DFT results

## BaZrO3 in I4/mcm, Ca substituting for Zr, 8.33% Ca
DFT-r2SCAN results
total spin magnetic moment of the cell: 2 μB
largest atomic spin magnetic moment: 0.099 μB

## Zr₃VTe₈ in R3̄m, No. 166, substitutional antimony impurity at the tellurium site (Sb_Te) (next to 1 V and 2 Zr), on 1 of 16 sublattice sites
HSE06+D3(BJ) results
total spin magnetic moment of the cell: 3.6 μB
largest atomic spin magnetic moment: 2.072 μB

## KGaCr₂O₈ in C2/m, No. 12, neutral interstitial potassium (Kᵢ), supercell size: 36 atoms
r2SCAN+rVV10 results
total spin magnetic moment of the cell: 1 μB

## ZnHfN₂ in P3m1, No. 156, substitutional germanium impurity at the nitrogen site (GeN) (6-fold site), on 1 of 18 sublattice sites
optB86b-vdW results
total spin magnetic moment of the cell: 0.998 μB
largest atomic spin magnetic moment: 0.268 μB

## CsAgO in I4/mmm, No. 139, neutral cesium vacancy defect (VCs), supercell size: 36 atoms
DFT-PBEsol results
total spin magnetic moment of the cell: 0.992 μB
largest atomic spin magnetic moment: 0.102 μB

## In₂Al₄P₃Sb₃ in P3m1, No. 156, substitutional cadmium impurity at the indium site (CdIn) (next to 3 P and 1 Sb), on 1 of 8 sublattice sites
optB86b-vdW results
remark: doubtful: the moment doesn't fit the electron count, so bands are partly filled on this k-mesh
total spin magnetic moment of the cell: 0.557 μB
largest atomic spin magnetic moment: 0.053 μB

## BaPdCl4 in Pbcn, Ag substituting for Pd, 1 in 4
PBEsol+SOC results
total spin magnetic moment of the cell: 1.005 μB
largest atomic spin magnetic moment: 0.333 μB
highest atom-resolved orbital moment mL in absolute value: 0.080 μB

## In₅GaP₆ in C2, No. 5, neutral phosphorus vacancy defect (VP) (site 1 of 3), supercell size: 36 atoms
SCAN+rVV10 results
remark: doubtful: the moment doesn't fit the electron count, so bands are partly filled on this k-mesh
total spin magnetic moment of the cell: 0.500 μB
largest atomic spin magnetic moment: 0.042 μB